Simulation summary

We ran GW (G0W0 from PBE) on CaBe2As2 in P-3m1 and found that its computed lowest direct band-gap energy E_dir is 2.403 eV.